Computed values

[r2SCAN] cassiterite (stannic oxide), Ti_Sn center, charge 0, atom: Sn with 6 O at 2.05 to 2.09 Å, 3.2 Å from the defect: QTAIM atomic charge of Sn in the ground state = 2.57 e, Δq_Bader(Sn) relative to the pristine bulk = -0.01 e